Calculated properties

Zn₂SnSeS₃ in Cm | DFT (LDA) | E_form -0.6 eV per atom
SrCaRuH₆ in F4̄3m | RPA@r2SCAN | E_form -0.6 eV per atom
ordered Mg₀.₅Cd₀.₅GeP₂ in I4̄ | DFT-r2SCAN | E_form -0.3 eV per atom
Sr₂Ag₂SeTeF₂ in P4mm | rSCAN (remark: doubtful: it includes the strain energy of another functional's geometry) | E_form -2.2 eV per atom